DFT results

When tetragonal Zn4AgBa5 (space group P4/mmm) is calculated with DFT-HSE06, the theoretical bandgap energy is 0.00 eV.

We ran HISS+SOC on the tetragonal Pb2Pt(100) surface (space group I4/mcm) (10.5 Å film) and found that its theoretical bandgap energy is 0.00 eV.

We ran DFT-HSE06 on orthorhombic Cu2AgInCo (space group Cmcm) and found that its theoretical bandgap energy is 0.00 eV.

We ran DFT-r2SCAN on the tetragonal Ba2SeTe(110) surface (space group P4/mmm) (10.1 Å film) and found that its theoretical bandgap energy is 2.19 eV.